Q: What does rev-vdW-DF2 give for CH<sub>2</sub>C(CH<sub>2</sub>)CH<sub>2</sub>O on the (10-15) surface of ruthenium?
A: The shortest C–Ru bond length between adsorbate and surface is 2.12 Å, the shortest O–Ru bond length between adsorbate and surface is 1.92 Å, the largest C-C bond length inside the adsorbate is 1.52 Å and the C–O bond length in the adsorbate is 1.42 Å.